Calculated properties

At the Meep, on PBEsol level, monoclinic La5B2O2N4 (C2/m) (gap: HSE06, wavelength: 248, period: 100, width: 30, height: 150) shows a wire-grid extinction ratio at 248 nm of 27.9 dB and a wire-grid transmittance at 248 nm of 47 %.
At the G0W0@r2SCAN level, monoclinic ZnTiNb2O8 (P2) shows a calculated least direct gap by G0W0, before the exciton of 4.34 eV.
At the Boltzmann equation in the hybrid HSE06 level, hexagonal Sr3(BO3)P (P63/mmc) shows a share of the lattice thermal conductivity that is tunnelling between modes in HSE06 at 300 K of 7.05 %, a ratio of the best direction's lattice thermal conductivity to the worst's at 300 K by the Boltzmann equation in HSE06 of 1.02, a lattice thermal conductivity in its worst direction at 300 K by the Boltzmann equation in HSE06 of 2.65 W/(m K), a mean width of the phonons, as a share of their frequency, in HSE06 at 300 K of 2.6 % and a mean lattice thermal conductivity at 300 K by the Boltzmann equation in HSE06 of 2.68 W/(m K).
According to r2SCAN, Ti4CrGe3 (I4/mcm) has a magnetic moment of 0.0 μB per atom.
At the r2SCAN, with half a hole level, trigonal ScTi2N3 (P-3m1) (element: N, hole: half) shows a first inflection of the N K edge with half a hole of 397.4 eV, a first peak of the N K edge with half a hole of 399.0 eV, a cross-section at the first peak of the N K edge with half a hole of 1.459 Mb and a tallest peak of the N K edge with half a hole of 399.0 eV.
According to r2SCAN, orthorhombic RaTeO4 (Pbcn) has a formation energy of -1.9 eV per atom.
According to HSE06, tetragonal neodymium oxytelluride (Nd2O2Te) (I4/mmm) has a formation energy of -3.1 eV per atom.
At the r2SCAN level, orthorhombic ordered Ga0.2Al0.8Sb (Imm2) shows a lattice thermal conductivity in its best direction at 300 K by the Boltzmann equation in r2SCAN of 43.37 W/(m K).
According to HSE06 with spin-orbit coupling, CrN2 (P63/mmc) has a calculated band gap of 0.7 eV.
According to r2SCAN, CdGaAsS (Pmm2) has a volume of 24 Å³ per atom.
According to r2SCAN, tetragonal Mn3Al5 (I4/mmm) has a formation energy of -0.3 eV per atom.
At the r2SCAN level, tetragonal AgCuCdSiS4 (I-4) shows a lattice thermal conductivity along a at 300 K by the Boltzmann equation in r2SCAN of 1.78 W/(m K), a lattice thermal conductivity along b at 300 K by the Boltzmann equation in r2SCAN of 1.78 W/(m K), a lattice thermal conductivity along c at 300 K by the Boltzmann equation in r2SCAN of 1.28 W/(m K), a free path beyond which half of the heat is carried at 300 K by the Boltzmann equation in r2SCAN of 50.8 nm, a mean lattice thermal conductivity with one isotope of each element at 300 K by the Boltzmann equation in r2SCAN of 1.62 W/(m K) and a share of the heat-carrying phonons' scattering that is by four-phonon collisions at 300 K by the Boltzmann equation in r2SCAN of 22.2 %.
According to r2SCAN, orthorhombic GdTaB4 (Pbam) (remark: the magnetic order is undecided) has a largest atomic moment of 6.97 μB, a magnetisation of 1.22 T, a size of the spin polarisation at Fermi level of 13 % and a lead of parallel spins over the best other order of 2 meV per magnetic atom.
According to Boltzmann equation in r2SCAN+U, NaMnCl3 (R-3) (remark: without scattering by spins) has a ratio of the lattice thermal conductivity in r2SCAN+U at 300 K in the best direction to that in the worst of 1.28, a lattice thermal conductivity in r2SCAN+U at 300 K in the worst direction of 1.14 W/(m K) and a mean lattice thermal conductivity at 300 K by the Boltzmann equation in r2SCAN+U of 1.35 W/(m K).
According to HSE06, monoclinic Ag4HgGe2S7 (Cc) has a formation energy of -0.3 eV per atom.
According to HSE06, orthorhombic KNaTe (Pnma) has a calculated band gap of 2.8 eV.
At the r2SCAN+rVV10 level, orthorhombic chromium(II) orthosilicate (Cr2SiO4) (Fddd) shows a largest atomic moment of 2.87 μB, a magnetisation of 0.00 T and a lead of parallel spins over the best other order of -233 meV per magnetic atom.
According to r2SCAN+rVV10, the (210) surface of ErAsTe (Pnma) has a surface energy of 1.0 J/m².
According to r2SCAN, monoclinic Co4MnS8 (C2/m) has a bulk modulus of 71 GPa.
According to HSE06, tetragonal MgMnTe2 (P-4m2) (remark: without scattering by spins) has a lattice thermal conductivity along a at 300 K by the Boltzmann equation in HSE06 of 11.80 W/(m K), a lattice thermal conductivity along b at 300 K by the Boltzmann equation in HSE06 of 11.80 W/(m K), a lattice thermal conductivity along c at 300 K by the Boltzmann equation in HSE06 of 12.80 W/(m K), a mean lattice thermal conductivity with one isotope of each element at 300 K by the Boltzmann equation in HSE06 of 12.49 W/(m K) and a lattice thermal conductivity in its best direction at 300 K by the Boltzmann equation in HSE06 of 12.80 W/(m K).
According to Meep, on r2SCAN, cubic AcB6 (Pm-3m) has a wire-grid extinction ratio at 365 nm of 12.3 dB and a wire-grid transmittance at 365 nm of 77 %.
At the r2SCAN level, monoclinic Ag3Te2 (C2/m) shows a calculated band gap of 0.0 eV.
At the r2SCAN+rVV10 level, alpha-magnesium pyrovanadate shows a bulk modulus of 103 GPa.
At the r2SCAN+U level, Li3Ni5O10 (P-1) shows a volume of 9 Å³ per atom.
According to r2SCAN+rVV10, zinc-blende indium bismuthide has a formation energy of 0.0 eV per atom.
According to r2SCAN, hexagonal Zr5InPb3 (P63/mcm) has a formation energy of -0.4 eV per atom.
According to r2SCAN, the (11-2) surface of Cs2PaF7 (C2/c) has a surface energy of 0.2 J/m².
According to Boltzmann equation in r2SCAN+rVV10, orthorhombic Na2PtSe2 (Cmc21) has a share of the lattice thermal conductivity that is tunnelling between modes at 300 K by the Boltzmann equation in r2SCAN of 6.70 %, a ratio of the best direction's lattice thermal conductivity to the worst's at 300 K by the Boltzmann equation in r2SCAN of 5.93, a lattice thermal conductivity in its worst direction at 300 K by the Boltzmann equation in r2SCAN of 0.82 W/(m K), a mean width of the phonons, as a share of their frequency, at 300 K by the Boltzmann equation in r2SCAN of 3.54 % and a mean lattice thermal conductivity in r2SCAN with dispersion forces at 300 K of 2.2 W/(m K).
At the r2SCAN0 level, α-strontium aluminate shows a magnetic moment of 0.0 μB per atom.
According to r2SCAN, the (114) face of tetragonal Sr2Pd4P3 (I-4m2) has a surface energy of 0.9 J/m².
At the r2SCAN level, orthorhombic La3SbO7 (Cmcm) shows a shear modulus of 69 GPa and a Young's modulus of 175 GPa.
According to r2SCAN, monoclinic Ag2CdGeTe4 (Pc) (temperature: 300) has a lattice thermal conductivity along c at 300 K by the Boltzmann equation in r2SCAN of 0.87 W/(m K).